{"compound": "amorphous SiO₂ film surface carrying 4.1 fluorine atoms per nm²", "system": "ligand transfer F* + SiHCl(CH3)2 → Cl* + SiHF(CH3)2, which hands Cl to a top Si atom (originally bonded to 3 O and 1 F), 1.45 nm² cell", "method": "r2SCAN+rVV10", "remark": "one patch of a glass that a learned potential made", "zero-point energy correction to the activation barrier, relative to the adsorbed state [eV]": -0.02, "zero-point energy correction to the transition-state energy, relative to the separated reactants [eV]": 0.02, "zero-point energy change upon adsorption prior to reaction [eV]": 0.03, "zero-point vibrational energy correction to the overall reaction energy, separated reactants to separated products [eV]": -0.02}
{"compound": "2×1-reconstructed Si₀.₅Ge₀.₅(100) surface, one Cl per dimer atom", "system": "etch step (*Si)2GeCl2 + HCl(g) → (*Si)GeCl3 + *SiH (HCl breaking the Ge-Si back bond; once the site has reacted with 1 Cl2), at a site where one Ge atom starts bonded to Cl at 2.14, Cl at 2.24, Si at 2.37, Si at 2.46 Å, 1.22 nm² cell", "method": "r2SCAN+rVV10", "remark": "includes the strain of a crowded layer; one random arrangement of the alloy", "zero-point energy correction to the activation barrier, relative to the adsorbed state [eV]": -0.03, "zero-point energy correction to the transition-state energy, relative to the separated reactants [eV]": 0.00, "zero-point energy change upon adsorption prior to reaction [eV]": 0.03, "difference in zero-point vibrational energy between the product and the separated reactants [eV]": 0.07}
{"compound": "otherwise adsorbate-free Si(001)-2×1 at −1.5% in-plane strain", "system": "reaction SiH2Cl* → SiH2* + Cl* (decomposition of an adsorbed fragment; the group's Cl moves to a surface Si atom that is three or more bonds from its site, and its Si atom bonds to a surface Si atom that is two bonds from its site) at the two atoms of one dimer (Si-SiH2Cl and Si-Cl), 2.29 nm² cell", "method": "r2SCAN+rVV10", "change in activation barrier due to zero-point energy [eV]": -0.01}